Computed values

| Crystal | Space group | Method | Atomic volume [Å³ per atom] |
|---|---|---|---|
| TiNb₂Co₄Ag | C2/m | GGA-PBEsol | 13.3 |
| CsRb₂Ag₃P₂ | R3̄m | r²SCAN | 29.5 |